{"formula": "Bi2Ti4O11", "sg": "C2/m", "xc": "HSE06 hybrid DFT", "smallest first-neighbour distance of bismuth [angstrom]": 2.125, "largest Bi–ligand distance in the first coordination shell [angstrom]": 2.445}